Simulation summary

According to ωB97M-V//ωB97X-D3(BJ), AlHBr⁻(g) → AlBr⁻(g) + H(g) (remark: not checked against measurements) has a dissociation energy at 0 K of 2.99 eV.
According to ωB97M-V//ωB97X-D3(BJ), the dissociation of gaseous W(CO)5(PH3)⁻ into W(CO)5⁻ and PH3 (remark: not checked against measurements; the ion is at best metastable) has a dissociation energy at 0 K of -0.05 eV.
According to ωB97M-V//ωB97X-D3(BJ), the gas-phase dissociation Bi(SiH3)3⁺ → Bi(SiH3)2 + SiH3⁺ (remark: not checked against measurements) has a dissociation energy at 0 K of 2.49 eV.
According to ωB97M-V//ωB97X-D3(BJ), CH2CN⁺ → N⁺ + CH2C in the gas phase (parent molecule: cyanomethyl radical) (remark: not checked against measurements) has a dissociation energy at 0 K of 10.69 eV.
At the ωB97M-V//ωB97X-D3(BJ) level, the gas-phase dissociation nBuNH2⁺ → NH2CH2CH2⁺ (rearranged) + C2H5 (parent molecule: butylamine) (remark: not checked against measurements) shows a dissociation energy at 0 K of 0.35 eV.
At the ωB97M-V//ωB97X-D3(BJ) level, the gas-phase dissociation WO2H2⁺ → W(O)H2 + O⁺ (remark: not checked against measurements) shows a dissociation energy at 0 K of 9.37 eV.
At the ωB97M-V//ωB97X-D3(BJ) level, the gas-phase dissociation S(O)H2⁻ (in loosely held pieces) → S(O)H + H⁻ (remark: not checked against measurements) shows a dissociation energy at 0 K of 2.42 eV.
At the ωB97M-V//ωB97X-D3(BJ) level, the gas-phase dissociation Mg(allyl)⁺ → Mg⁺ + allyl (remark: not checked against measurements) shows a dissociation energy at 0 K of 1.55 eV.
According to ωB97M-V//ωB97X-D3(BJ), anion dissociation (AlFBr2⁻ → AlBr2 + F⁻, gas phase) (remark: not checked against measurements) has a dissociation energy at 0 K of 4.48 eV.
At the ωB97M-V//ωB97X-D3(BJ) level, the gas-phase dissociation SnMe3(SMe)⁺ → SnMe3⁺ + SMe (remark: not checked against measurements) shows a dissociation energy at 0 K of 1.32 eV.
According to ωB97M-V//ωB97X-D3(BJ), the gas-phase dissociation GaH2(NEtMe)⁺ → GaH2 + NEtMe⁺ (rearranged) (remark: not checked against measurements) has a dissociation energy at 0 K of 0.78 eV.
According to ωB97M-V//ωB97X-D3(BJ), the gas-phase dissociation TaO(OMe)2⁻ → Ta(OMe)2⁻ + O (remark: not checked against measurements; a ground state's spin is unsure) has a dissociation energy at 0 K of 8.26 eV.
At the ωB97M-V//ωB97X-D3(BJ) level, TaF2Cl3⁺ → Cl⁺ + TaF2Cl2 in the gas phase (remark: not checked against measurements) shows a dissociation energy at 0 K of 6.20 eV.
According to ωB97M-V//ωB97X-D3(BJ), the gas-phase dissociation AsH2I⁻ → AsH2⁻ + I (remark: not checked against measurements) has a dissociation energy at 0 K of 2.08 eV.
At the ωB97M-V//ωB97X-D3(BJ) level, the gas-phase dissociation TeS2⁺ (rearranged) → TeS⁺ + S (remark: not checked against measurements) shows a dissociation energy at 0 K of 2.96 eV.
At the ωB97M-V//ωB97X-D3(BJ) level, the gas-phase dissociation Sn(tBu)⁺ → Sn + tBu⁺ (remark: not checked against measurements; an atom's spin-orbit lowering may be too small) shows a dissociation energy at 0 K of 1.89 eV.
At the ωB97M-V//ωB97X-D3(BJ) level, WCl5⁺ → Cl⁺ + WCl4 in the gas phase (remark: not checked against measurements) shows a dissociation energy at 0 K of 6.81 eV.
According to ωB97M-V//ωB97X-D3(BJ), the gas-phase dissociation InMe2(iPr)⁺ → InMe(iPr)⁺ + CH3 (remark: not checked against measurements) has a dissociation energy at 0 K of 1.15 eV.
At the ωB97M-V//ωB97X-D3(BJ) level, the gas-phase dissociation MoO2Me⁻ → MoO2⁻ + CH3 (remark: not checked against measurements; a ground state's spin is unsure) shows a dissociation energy at 0 K of 2.90 eV.
At the ωB97M-V//ωB97X-D3(BJ) level, anion dissociation (MoSCl4⁻ → MoCl4 + S⁻, gas phase) (remark: not checked against measurements; unsure, as CCSD(T) disagrees) shows a dissociation energy at 0 K of 4.60 eV.
At the ωB97M-V//ωB97X-D3(BJ) level, the gas-phase dissociation HfCp2H⁻ → HfCp2 + H⁻ (remark: not checked against measurements; a ground state's spin is unsure; more diffuse functions might bind the anion more) shows a dissociation energy at 0 K of 2.78 eV.
According to ωB97M-V//ωB97X-D3(BJ), the gas-phase dissociation Ga(C5Me5)Me2⁺ (rearranged) → Ga(C5Me5)Me + CH3⁺ (remark: not checked against measurements) has a dissociation energy at 0 K of 6.00 eV.
At the ωB97M-V//ωB97X-D3(BJ) level, the gas-phase dissociation Si(iBu)F3⁺ → SiF3⁺ + iBu (remark: not checked against measurements) shows a dissociation energy at 0 K of 2.94 eV.
According to ωB97M-V//ωB97X-D3(BJ), TiOF⁺ → F⁺ + TiO in the gas phase (remark: not checked against measurements) has a dissociation energy at 0 K of 15.41 eV.
According to ωB97M-V//ωB97X-D3(BJ), the gas-phase dissociation SiCpH⁻ (rearranged) → SiCp + H⁻ (remark: not checked against measurements) has a dissociation energy at 0 K of 2.80 eV.
According to ωB97M-V//ωB97X-D3(BJ), the gas-phase dissociation MoF3Cl⁺ → MoF2Cl + F⁺ (remark: not checked against measurements) has a dissociation energy at 0 K of 12.56 eV.
According to ωB97M-V//ωB97X-D3(BJ), GeHBr⁻(g) → GeH⁻(g) + Br(g) (remark: not checked against measurements) has a dissociation energy at 0 K of 3.67 eV.
At the ωB97M-V//ωB97X-D3(BJ) level, rearranged SbI3⁺ → SbI2⁺ + I (gas phase) (remark: not checked against measurements) shows a dissociation energy at 0 K of 0.86 eV.
According to ωB97M-V//ωB97X-D3(BJ), the gas-phase dissociation ZnEt(tBu)⁺ → Zn(tBu) + C2H5⁺ (remark: not checked against measurements) has a dissociation energy at 0 K of 3.09 eV.
At the ωB97M-V//ωB97X-D3(BJ) level, anion dissociation (GeH2I2⁻ → GeH2I + I⁻, gas phase) (remark: not checked against measurements) shows a dissociation energy at 0 K of 1.28 eV.
At the ωB97M-V//ωB97X-D3(BJ) level, the gas-phase dissociation WF5Cl⁺ → WF4Cl + F⁺ (remark: not checked against measurements) shows a dissociation energy at 0 K of 10.35 eV.
At the ωB97M-V//ωB97X-D3(BJ) level, the gas-phase dissociation InMe2(NH3)⁺ → InMe(NH3)⁺ + CH3 (remark: not checked against measurements) shows a dissociation energy at 0 K of 2.86 eV.